Simulation summary

According to r²SCAN, Tl on the In site (Tl_In) (11-fold site) in SrAg6In4 (P3) (1-in-12 replacement) has a substitution energy of 0.4 eV.

According to HSE, the (110) surface of Ni5Ga4Al (P4/mmm) (6.1 Å film) has a density of states within about 0.2 eV of the Fermi level of 0.406 states/eV per atom.

According to r²SCAN, the (100) surface of LaRh2P2 (P4/nmm) (6.2 Å film) has a surface energy of 1.2 J/m².

According to SevenNet-0 (machine-learned potential), Ag2Ge4As5P (P1) has a volume of 24 Å³ per atom.

At the GGA-PBEsol level, the (100) face of Hg2Zn3Te5 (I-4m2) (8.8 Å thick film) shows an ionization potential of 4.9 eV.

According to DD-r2SCANH, indium orthovanadate-V has a calculated widest gap near the Fermi level of 3.425 eV and a calculated gap between filled and empty levels of 3.425 eV.

At the r²SCAN level, a sheet of ZrSn2SSe5 (Cm) (1 layer) (remark: doubtful: it includes the strain energy of another functional's geometry) shows an energy of formation of -0.8 eV per atom.

At the TM level, P on the Si site (P_Si) (site 7 of 7) in carborundum (Cm) (P doping level: 7.14%) shows a density of states within about 0.4 eV of the Fermi level of 0.114 states/eV per atom.

According to r²SCAN, a neutral O vacancy in SrPt2O6 (P-31m) (27-atom cell) has a largest shift of a host atom of 0.205 Å.

At the r2SCAN+SOC level, ScZr2P (Cmcm) shows a density of states within about 0.4 eV of the Fermi level of 0.833 states/eV per atom.

At the r²SCAN level, a neutral vacancy on the Pt sublattice (V_Pt) (next to 3 Pt) in La2Pt3Sn (P63/mmc) (36-atom supercell) shows a density of states within about 0.4 eV of the Fermi level of 0.604 states/eV per atom.

At the r2SCAN+rVV10 level, Cr on the Cu site (Cr_Cu) in delafossite LaCuO2 (1-in-8 replacement) (remark: doubtful: differences from other cells or methods may come from unequal k-meshes, smearings or other settings) shows a largest spin moment on one atom of 3.350 μB.

According to vdW-DF, the (010) face of Ru5Pt2 (Immm) (7.6 Å thick film) has a work function of 4.8 eV.

At the GGA-PBEsol level, In on the Mg site (In_Mg) in MgLa2Ir3Ge4 (P-4m2) (1-in-4 replacement) shows a substitution energy of 0.4 eV.

According to r2SCAN+D3(BJ)-ATM, Ta on the Hg site (Ta_Hg) in zinc-blende mercury(II) selenide (1-in-16 replacement) (remark: doubtful: the moment doesn't fit the electron count, so bands are partly filled on this k-mesh) has a net spin moment of the cell of 1.25 μB and a largest spin moment on one atom of 0.554 μB.

At the r²SCAN level, Ta2NbRu (Fm-3m) shows a density of states within about 0.4 eV of the Fermi level of 0.637 states/eV per atom.